crystal, case, theory, remark, IR intensity per cell with the field normal to the surface [km/mol]
"hydroxylated α-cristobalite SiO2(101) (single silanols, 4.9 OH/nm²)", "band of the bend of CH bonded to two C and Ir (the 4th highest in wavenumber of 8 such; one mode per cell) at the reacting site after the step O-H* + Ir(EtCp)(cod) → O-Ir(cod)* + EtCpH (cod = 1,5-cyclooctadiene), computational cell 1.6 nm² in area", r²SCAN+rVV10, not checked against measurements; the product may have lower forms, 57